DFT (r2SCAN) predicts that EuBiO2(NO3) (Cm) has an absolute value of the spin moment μ<sub>S</sub> at the Eu site (SOC included) of 6.45 μB and a total spin magnetization with SOC of 6.97 μB per formula unit.

DFT (r2SCAN) gives UNi<sub>2</sub>K<sub>2</sub>Se<sub>4</sub> (P-1) an absolute value of the spin moment μ<sub>S</sub> at the Ni site (SOC included) of 0.93 μB, an absolute value of the spin moment μ<sub>S</sub> at the U site (SOC included) of 1.91 μB and a total spin magnetization with SOC of 0.10 μB per formula unit.

DFT (r2SCAN) predicts that Pt<sub>3</sub>Pd<sub>4</sub>Mn<sub>2</sub> (C2/m) has an absolute value of the spin moment μ<sub>S</sub> at the Mn site (SOC included) of 4.12 μB.

DFT (r2SCAN) gives Np<sub>2</sub>CdCuO<sub>8</sub> (Cmmm) an absolute value of the spin moment μ<sub>S</sub> at the Cu site (SOC included) of 0.66 μB and an absolute value of the spin moment μ<sub>S</sub> at the Np site (SOC included) of 0.85 μB.

DFT (r2SCAN) gives Au<sub>6</sub>Pd<sub>5</sub>Fe (Immm) an absolute value of the spin moment μ<sub>S</sub> at the Fe site (SOC included) of 3.56 μB and a total spin magnetization with SOC of 4.05 μB per formula unit.

r2SCAN+rVV10 gives Cs<sub>2</sub>LiCmI<sub>6</sub> (Fm-3m) a size of the spin moment μ<sub>S</sub> per curium atom with spin-orbit interaction included of 6.64 μB and a total spin magnetization with SOC of 6.84 μB per formula unit.

DFT (r2SCAN) predicts that Sn<sub>5</sub>CoLa (P4/mmm) has an absolute value of the spin moment μ<sub>S</sub> at the Co site (SOC included) of 1.10 μB.

DFT (r2SCAN) predicts that Au<sub>6</sub>Pd<sub>5</sub>Mn (Cmmm) has an absolute value of the spin moment μ<sub>S</sub> at the Mn site (SOC included) of 4.32 μB and a total spin magnetization with SOC of 4.90 μB per formula unit.

DFT (r2SCAN) gives MnAcIO<sub>6</sub> (P312) an absolute value of the spin moment μ<sub>S</sub> at the Mn site (SOC included) of 4.17 μB.

DFT (r2SCAN) predicts that IrCo<sub>2</sub>W (Cmcm) has an absolute value of the spin moment μ<sub>S</sub> at the Co site (SOC included) of 1.25 μB.

DFT (r2SCAN) gives OsCaBa<sub>2</sub>O<sub>6</sub> (Fm-3m) an absolute value of the spin moment μ<sub>S</sub> at the Os site (SOC included) of 0.85 μB and a total spin magnetization with SOC of 1.92 μB per formula unit.

DFT (r2SCAN) gives Ba<sub>2</sub>YbNbO<sub>6</sub> (barium ytterbium niobate) (Fm-3m) an absolute value of the spin moment μ<sub>S</sub> at the Yb site (SOC included) of 0.86 μB and a total spin magnetization with SOC of 0.91 μB per formula unit.

DFT (r2SCAN) gives ZrHfSc<sub>2</sub>O (P4/mmm) an absolute value of the spin moment μ<sub>S</sub> at the Hf site (SOC included) of 0.31 μB.

DFT (r2SCAN) predicts that MnTiSb (P4/nmm) has an absolute value of the spin moment μ<sub>S</sub> at the Ti site (SOC included) of 1.01 μB and an absolute value of the spin moment μ<sub>S</sub> at the Mn site (SOC included) of 3.53 μB.

DFT (r2SCAN) predicts that Co<sub>3</sub>FeHf<sub>4</sub> (I4/mmm) has an absolute value of the spin moment μ<sub>S</sub> at the Hf site (SOC included) of 0.24 μB, an absolute value of the spin moment μ<sub>S</sub> at the Fe site (SOC included) of 1.32 μB, an absolute value of the spin moment μ<sub>S</sub> at the Co site (SOC included) of 1.36 μB and a total spin magnetization with SOC of 3.11 μB per formula unit.

r2SCAN+U gives NpAg<sub>2</sub>BaBr<sub>8</sub> (P-1) an absolute value of the spin moment μ<sub>S</sub> at the Np site (SOC included) of 2.85 μB and a total spin magnetization with SOC of 2.88 μB per formula unit.